compound  space group  method  result
GdMg11FeSi11O36  P1, triclinic  r²SCAN  modulus of rigidity 110 GPa; modulus of elasticity 282 GPa
Ta7B2C6(10-15) surface  P-3m1, trigonal  r²SCAN  γ_surf 1.7 J m⁻²
RuVO2F6  C2  r2SCAN+rVV10  maximum atomic magnetic moment μ_max 1.19 μ_B; magnetisation μ_0M 0.00 T; energy of the lowest non-ferromagnetic order relative to the ferromagnetic state -192 meV per magnetic atom
AlTi2VO6  R3, rhombohedral  r²SCAN  density 4.54 g/cm^3; E_coh 6.54 eV/atom